Calculated properties

| Compound | Symmetry | Case | Theory | Calculated bandgap energy [eV] | experimental value |
|---|---|---|---|---|---|
| AgF2H | R-3m | - | GW (G0W0 from PBE) | 4.8 | - |
| InScGa2O6 | R3 | under biaxial strain of -3% in the (0001) plane | HSE06 | 4.8 | - |
| W2Mo2S5Se3 | - | sheet | GFN1-xTB (tight binding) | 1.7 | - |
| Na2Se | P63/mmc | at 0.5 GPa | PBE0+D4 | 2.6 | - |
| NbTi2Ge6 | C222 | under biaxial strain of -3% in the (010) plane, other dimensions fixed | PBEsol | 0.0 | - |
| Ti2ZrBa3O9 | P4mm | - | LAK | 2.4 | - |
| SnTi2SrO6 | Fm-3m | - | PBE | 1.4 | - |
| BaSrTi2O6 | Cm | +4.5% biaxial strain in the (001) plane, other dimensions held | PW91 | 2.5 | Ba0.5Sr0.5TiO3 (alloy, Pm-3m): optical gap 3.2 eV (film, spin-coated at 8000 rpm on Si, annealed at 850 C, Tauc plot from reflectance) |
| AlGaIn2O6 | R3 | - | HSEsol | 3.5 | - |
| zinc selenate (ZnSeO4) | Pnma | cell parameters taken from ZnSO4 | HSE03 | 4.0 | - |
| ZrSSe | - | sheet | HSEsol | 1.1 | - |
| Sr2HfSi2O8 | P4bm | - | HSEsol | 5.2 | - |
| TeP2 | P63/mmc | - | SCAN | 0.0 | - |
| Ti2LaKO6 | P4/mmm | cell parameters taken from KLaHf2O6 | HSE06 | 2.9 | - |
| Zn3CdMg2O6 | Pmmm | - | PBE0@PBE | 3.3 | - |
| Mo2Nb2Se5S | Pm | under biaxial strain of +2.4% in the (001) plane, other dimensions fixed | PBE | 0.0 | - |